Q: What does r2SCAN+rVV10 give for HoNiSb(110) covered by HfSi(110) (remark: this method failed a lab check: work of separation)?
A: The work of separation W_sep is 2.13 J m-2.

Task: estimate the r2SCAN+rVV10 result for Fm-3m Co2MnSi(110) on P63/mmc LiO(11-20) (remark: this method failed a lab check: work of separation).
Answer: work of separation W_sep 2.34 J m-2

Q: What does r2SCAN+rVV10 give for Ni2Ge(100) covered by Mn2Au(001)?
A: The work of separation W_sep is 3.01 J m-2, the shortest interfacial contact distance is 2.33 Å and the work function difference (Mn2Au minus Ni2Ge) is -0.90 eV.

Q: What does r2SCAN+rVV10 give for RhTe(10-10) covered by SrSn(010)?
A: The work of separation W_sep is 1.05 J m-2, the shortest interfacial contact distance is 3.13 Å and the work function difference (SrSn minus RhTe) is -2.67 eV.

Q: What does r2SCAN+rVV10 give for hexagonal CdSe(11-20) covered by HfSi(001) (remark: this method failed a lab check: work of separation)?
A: The work of separation W_sep is 1.14 J m-2.

Task: estimate the r2SCAN+rVV10 result for Pt2Te3(0001) covered by NiGe(101).
Answer: work of separation W_sep 1.29 J m-2, shortest interfacial contact distance 2.51 Å and work function difference (NiGe minus Pt2Te3) 0.02 eV

Task: estimate the r2SCAN+rVV10 result for cubic ZnS(110) covered by Ru(10-11) (remark: this method failed a lab check: work of separation).
Answer: work of separation W_sep 2.40 J m-2

Q: What does r2SCAN+rVV10 give for Fm-3m Ag(111) on P63mc CdSe(0001)A (remark: this method failed a lab check: work of separation)?
A: The work of separation W_sep is 0.84 J m-2.